Calculated properties

Compound & Symmetry & Theory & Result \\
\hline
C$_6$H$_{12}$MnO$_{14}$P$_2$ & P$\bar{1}$ & r2SCAN+U+rVV10 & C45 -5.4 GPa; C46 -2.2 GPa; C56 3.7 GPa \\
Mn$_2$O(PO$_4$) & P$\bar{1}$ & r2SCAN+U & hole effective mass along the a axis 3.4 m0 \\
CaAl$_2$SiO$_6$ & C2 & HSE & calculated bandgap 6.5 eV \\
CsSb(SO4)F2 & Pna21 & r²SCAN & ΔH$_f$ -2.0 eV per atom \\
Cd$_4$MnS$_5$ & R3m & r2SCAN+rVV10 & electron eff. mass (ab plane) 0.20 m0; m$_e$* along c 0.22 m0 \\
Tb$_3$Co$_2$Ge$_3$ & Cmcm & r²SCAN & volume 19 Å^3/atom \\
Pu$_2$Ir$_3$Al & R$\bar{3}$m & r²SCAN & N(E$_F$) with SOC 0.89 per eV per atom \\
Cu$_2$MgTiS$_4$ & I$\bar{4}$2m & r2SCAN shifted to the HSE06 gap & long-wavelength limit of the optical refractive index n$_∞$ 2.76; electronic part of the relative permittivity (ε$_{el}$) 7.61; index of refraction at 589 nm 3.33; long-wavelength refractive-index anisotropy 0.241; 589 nm birefringence 0.523; direct absorption onset at α = 1 μm⁻¹ 2.04 eV \\
BaAg5 & P6/mmm & r²SCAN & ε″ (interband, 3 eV) 2.5; ε″ (interband, 5 eV) 4.9 \\
BaNbF7 & P2_1/m & r²SCAN & conduction-band effective mass 21.00 m0 \\
Sr$_6$N$_3$H$_2$Cl & P$\bar{3}$m1 & r²SCAN & energy offset between the first and second valence bands 0.00 eV \\
PtAu$_6$Zn$_{10}$ & P$\bar{3}$1m & r²SCAN & CIELAB lightness L* 88; CIELAB a* 0.00; CIE 1976 b* coordinate 4; CIELAB chroma C* 4 \\
Y$_5$ScIn$_3$ & P$\bar{6}$2m & r²SCAN & logarithmic volume derivative of the magnetic moment -0.08; bulk modulus (K) 57.5 GPa \\
C$_{14}$H$_{19}$N$_7$ & P$\bar{1}$ & r2SCAN+rVV10 & number of 2p electrons per carbon atom in filled states 2.9; normalized first moment of the occupied C 2p projected density of states about the VBM -5.05 eV; number of 1s electrons per hydrogen atom in filled states 0.7; normalized first moment of the occupied H 1s projected density of states about the VBM -5.97 eV; number of 2p electrons per nitrogen atom in filled states 3.2; normalized first moment of the occupied N 2p projected density of states about the VBM -4.38 eV \\
CrRuO4 & I41md & r2SCAN+U & product of resistivity and electron mean free path along the least favourable axis 481 ×10⁻¹⁶ Ω m²; transport spin polarization 100 % \\
La$_2$AgAu & Pm & r²SCAN & unscreened free-carrier plasma energy ħω_p 3.54 eV; lowest principal unscreened plasma frequency 3.44 eV; lowest plasmon energy ħω_pl 11.24 eV; negative of the ratio of the real to the imaginary part of the permittivity at 633 nm 0.86; solar absorptance at zero transmittance 38 %; visible light transmittance of a 10 nm film 44 % \\
rorisite (calcium chloride fluoride) & - & r²SCAN & C11 111 GPa; C12 35.3 GPa; C13 44.5 GPa; C33 58.0 GPa; C44 36.0 GPa; C66 37.6 GPa \\
TaNb$_3$Ru$_4$ & P4/mmm & r²SCAN & wavelength of the dip in reflectivity 570 nm; reflectance R(λ$_{dip}$) 53 % \\
Hf$_2$Cr$_3$Co & C2/m & r²SCAN & m(Hf) -0.18 Bohr magnetons; m(Co) 1.11 Bohr magnetons \\
La$_4$YSc & Cmmm & r²SCAN & incompressibility 28 GPa \\
MnNpBr$_5$ & C2/c & r2SCAN+U & convex hull distance ΔE$_{hull}$ 96 meV/atom; mass density 4.23 g/cm3 \\
CeNiAl & P$\bar{6}$2m & r²SCAN & average Bader volume per Ce atom 20.2 Å^3; average Bader volume per Ni atom 20.8 Å^3; average Bader volume per Al atom 13.7 Å^3 \\
La$_5$Fe$_2$ & C2/c & r²SCAN & distance between the nearest lanthanum and iron atoms 2.53 Å \\
Y3ScFe8 & R3m & r²SCAN & average partial charge on yttrium by Bader partitioning 1.39 e; average partial charge on scandium by Bader partitioning 1.40 e; average partial charge on iron by Bader partitioning -0.70 e \\
pyrite-type cadmium peroxide & - & r²SCAN & electron DOS mass m$_{de}$ 9.4 m0; effective conduction band density of states (300 K) 7.2e+20 cm^-3; spacing of the two lowest CBs 1.11 eV; effective mass of a hole (m*$_h$) 1.2 m0; valence band DOS mass 2.6 m0; effective density of states in the valence band at 300 K 1.1e+20 cm^-3 \\
C$_{14}$H$_{10}$BrMnN$_2$O$_3$S & P$\bar{1}$ & r2SCAN+rVV10 & number of 2p electrons per nitrogen atom in filled states 3.4; normalized first moment of the occupied N 2p projected density of states about the VBM -5.11 eV; number of 1s electrons per hydrogen atom in filled states 0.7; normalized first moment of the occupied H 1s projected density of states about the VBM -6.10 eV; number of 3d electrons per manganese atom in filled states 5.9; normalized first moment of the occupied Mn 3d projected density of states about the VBM -1.50 eV \\
YPtAu2 & Cmcm & r²SCAN & Y 4d projected DOS at the Fermi level (states/eV per Y atom) 0.38; Pt 5d projected DOS at the Fermi level (states/eV per Pt atom) 0.21; Au 5d projected DOS at the Fermi level (states/eV per Au atom) 0.067 \\
Tl$_2$Cu$_2$SnBr$_6$ & C2/m & r2SCAN+rVV10 shifted to the HSE06 gap & long-wavelength limit of the optical refractive index n$_∞$ 2.24; electronic part of the relative permittivity (ε$_{el}$) 5.01; index of refraction at 589 nm 2.42; long-wavelength refractive-index anisotropy 0.087; 589 nm birefringence 0.137; direct absorption onset at α = 1 μm⁻¹ 2.57 eV \\
SrLa$_2$Ir & R$\bar{3}$m & r²SCAN & CIELAB lightness L* 71; CIELAB a* 12; CIE 1976 b* coordinate 16; CIELAB chroma C* 20 \\
ScCuB$_4$ & Pbam & r²SCAN & number of 3d electrons per scandium atom in filled states 1.8; occupied Sc 3d band centre relative to E$_F$ -3.32 eV; number of 3d electrons per copper atom in filled states 9.5; occupied Cu 3d band centre relative to E$_F$ -4.09 eV; number of 2p electrons per boron atom in filled states 2.6; occupied B 2p band centre relative to E$_F$ -4.59 eV \\
RaCdOSe & P6$_3$mc & r2SCAN+rVV10 & volume 26 Å^3/atom \\
TlInGe$_2$Cl$_8$ & P$\bar{1}$ & r2SCAN+rVV10 & ΔH$_f$ -1.1 eV per atom \\